{"compound": "RuAs4", "space_group": "P-1", "method": "DFT-PBE", "remark": "doubtful: it includes the strain energy of another functional's geometry", "formation energy [eV atom⁻¹]": -0.2}
{"compound": "tantalum iridium telluride", "system": "isolated sheet", "method": "PET-OMat-S (machine-learned potential)", "formation energy [eV atom⁻¹]": -0.4}
{"compound": "SnSi2O6", "space_group": "C222", "method": "DFT (LDA)", "remark": "doubtful: it includes the strain energy of another functional's geometry", "formation energy [eV atom⁻¹]": -2.5}
{"compound": "AuBiO2", "space_group": "P4mm", "method": "SevenNet-l3i5 (machine-learned potential)", "remark": "doubtful: it relaxed to a cell whose proportions differ from the given one's by over 8%", "formation energy [eV atom⁻¹]": -0.4}
{"compound": "MoNbWC3", "space_group": "P3m1", "method": "SCAN", "remark": "doubtful: it includes the strain energy of another functional's geometry", "formation energy [eV atom⁻¹]": 0.0}
{"compound": "K2FeSi2O6", "space_group": "C222_1", "method": "PBE+U", "formation energy [eV atom⁻¹]": -2.7}
{"compound": "Zn2V3O8", "space_group": "P31c", "method": "PBE+U", "formation energy [eV atom⁻¹]": -2.2}
{"compound": "TaNb2P3", "space_group": "Immm", "method": "DFT-r2SCAN", "formation energy [eV atom⁻¹]": -0.6}
{"compound": "YGa5N6", "space_group": "C2/m", "method": "rev-vdW-DF2", "remark": "doubtful: it includes the strain energy of another functional's geometry", "formation energy [eV atom⁻¹]": -0.4}
{"compound": "NbBiBr", "space_group": "P3m1", "method": "DFT (LDA)", "remark": "doubtful: it includes the strain energy of another functional's geometry", "formation energy [eV atom⁻¹]": -0.4}
{"compound": "ZrSiC2", "space_group": "P3m1", "method": "PET-MAD-S 1.6 (machine-learned potential)", "formation energy [eV atom⁻¹]": -0.1}
{"compound": "BaCa2PbS", "space_group": "P4/mmm", "method": "DFT-PBE", "formation energy [eV atom⁻¹]": -1.0}
{"compound": "ordered InSe0.25S0.75", "space_group": "P3m1", "method": "DFT-r2SCAN", "remark": "doubtful: it includes the strain energy of another functional's geometry", "formation energy [eV atom⁻¹]": -0.7}
{"compound": "In2Ga2AlAs5", "space_group": "R3m", "method": "DFT-PBEsol", "formation energy [eV atom⁻¹]": -0.3}
{"compound": "Ga5P3AsSb", "space_group": "Cm", "method": "DFT (LDA)", "remark": "doubtful: it includes the strain energy of another functional's geometry", "formation energy [eV atom⁻¹]": -0.3}
{"compound": "NdPt2Si2", "space_group": "I4/mmm", "method": "PET-OMat-S (machine-learned potential)", "formation energy [eV atom⁻¹]": -1.0}